crystal  case  functional  remark  ΔE_removal at the most favorable site found, with any ligands drawn from the surface [eV]
Cl-passivated Si(111) slab, one Cl per top Si atom, with 3.5 Cl per square nanometre adsorbed on it  removal of one surface atom as SiCl3(g), 1.15 nm² cell  RPBE//r²SCAN+rVV10  not checked against measurements; a rebuilt layer, which a real surface needn't reach; an upper bound  1.26